First-principles data

Crystal & Symmetry & Case & Method & Remark & Result \\
\hline
Zn2SSe & #156 & biaxially strained by +0.5% in the (0001) plane & PBE & without LO-TO splitting & highest zone-center phonon 283 cm-1 \\
cubic Cs3Sb & - & - & WC & - & hole mass (harmonic mean over directions) 0.715 m_e \\
orthorhombic LaInO3 & #62 & biaxially strained by -1% in the (001) plane & PBE0@PBE & - & calculated band gap 4.84 eV \\
GeYGa3Te7 & #156 & - & r2SCAN+rVV10 & - & formation energy -0.45 eV/atom \\
Mg2Zn3O5 & #119 & +1.5% uniaxial deformation along [001], cell otherwise fixed & rigid-ion Morse (force field) & - & energy relative to the unstrained cell 1.287 meV/atom; uniaxial stress, positive in tension 2.311 GPa \\
Al4P3Sb & #8 & under +1.2% shear between [010] and [001] & r2SCAN & - & energy relative to the unstrained cell 0.502 meV/atom; shear stress 0.595 GPa \\
YScBN3 & Imm2 & - & WC & - & electron effective mass 0.45 m_e \\
alpha-quartz SiO2 & #154 & +1% [11-20] uniaxial strain & PBEsol & - & energy relative to the unstrained cell 0.115 meV/atom; uniaxial stress, positive in tension 0.676 GPa \\